When the reaction Ru(EtCp)(NC4H4) → C11H12NRu* + H* (by C-H scission; Ru(EtCp)(NC4H4) = (ethylcyclopentadienyl)(pyrrolyl)ruthenium) at a full inhibitor layer of butanethiol (bound by BuSH → C4H9S* + ½ H2; 6.1 per nm²) on bare Cu(111) (1.48 nm² cell) is calculated with r2SCAN+rVV10 (remark: not checked against measurements; a surface atom is drawn up, over an unknown barrier; from a constrained structure, not a true saddle), the transition-state energy relative to the separated reactants is 4.45 eV, the transition-state energy relative to the adsorbed state is 4.84 eV and the increase in TS energy caused by the inhibitor, relative to the uninhibited surface, each at its best site is 4.47 eV. We ran optB88-vdW//r2SCAN+rVV10 on the reaction [C4H10O3Si]H* + Hf(NMe2)4 → [C4H10O3Si]Hf(NMe2)3* + HNMe2 (Hf(NMe2)4 = tetrakis(dimethylamido)hafnium) at a full inhibitor layer of butyltrihydroxysilane (bound by Si(nBu)(OH)3 → SiC4H11O3* + ½ H2; 5.1 per nm²), less one molecule per cell, on bare Ru(0001) (1.57 nm² cell) (remark: not checked against measurements; a product has no bond to the surface, and might desorb; the reference layer relaxed to a lower form) and found that its reaction energy from the separated reactants to the adsorbed products is -0.92 eV and its reaction energy to the fully separated products, referenced to the separated reactants is -0.56 eV. We ran rev-vdW-DF2//r2SCAN+rVV10 on the reaction RuCpEt(CO)2 → Ru(C5H5)(CO)2* + Et* (RuCpEt(CO)2 = dicarbonyl(cyclopentadienyl)(ethyl)ruthenium) at a full inhibitor layer of acetylacetone (enol) (bound by Hacac → C5H7O2* + ½ H2; 3.4 per nm²), less one molecule per cell, on clean TiN(100) (1.78 nm² cell) (remark: not checked against measurements; its electronic state is in doubt) and found that its transition-state energy relative to the separated reactants is 0.94 eV, its transition-state energy relative to the adsorbed state is 1.28 eV and its increase in TS energy caused by the inhibitor, relative to the uninhibited surface, each at its best site is 1.00 eV. When the reaction C3H7O* + H2O → iPrOH + OH* at a full inhibitor layer of isopropanol (bound by iPrOH → C3H7O* + ½ H2; 4.0 per nm²) on bare W(110) surface (1.48 nm² cell) is calculated with RPBE//r2SCAN+rVV10 (remark: r2SCAN+rVV10 missed its lab check on layers' densities and losses), the reaction energy from the separated reactants to the adsorbed products is 0.08 eV, the reaction energy to the fully separated products, referenced to the separated reactants is -0.34 eV, the energy of the separated products relative to the separated reactants, with surface annealing is -0.48 eV and the byproduct desorption energy, E_des is -0.42 eV. We ran HSE06-D3(BJ)//r2SCAN+rVV10 on the reaction SiH3(nBu) → SiH2(nBu)* + H* (with one of the surface's OH pulled off it and onto the Si in the product's settled form, so that the unit has no bond to the surface; SiH3(nBu) = butylsilane) on non-crystalline HfO₂ with 6.7 surface OH groups per square nanometer (1.19 nm² cell) (remark: r2SCAN+rVV10 missed its lab check on barriers; one patch of a glass that a learned potential made) and found that its transition-state energy relative to the adsorbed state is 1.02 eV and its transition-state energy relative to the separated reactants is -0.04 eV. We ran r2SCAN+rVV10 on the reaction Ir(MeCp)(chd) → Ir(MeCp)* + chd (Ir(MeCp)(chd) = (1,3-cyclohexadiene)(methylcyclopentadienyl)iridium) on amorphous SiO2 with 4.1 OH per nm² (1.45 nm² cell) (remark: this method missed its lab check on barriers; one patch of a glass that a learned potential made; the products lie above the transition state; the slab has a lower form) and found that its transition-state energy relative to the adsorbed state is 2.17 eV and its transition-state energy relative to the separated reactants is 1.03 eV.